Calculated properties

* corundum Al2O3, diffusion of interstitial Ag, q = +2, unpaired electrons: 1: RPA+ on r2SCAN's orbitals (remark: this method missed its lab check) migration barrier (in all three dimensions) 2.13 eV
* CuRh0.267Ga0.733O2 [#166], random solid solution: hybrid DFT (HSE06) calculated band gap with spin-orbit coupling 2.69 eV, least direct gap at the points calculated 3.72 eV, calculated gap bowing 0.97 eV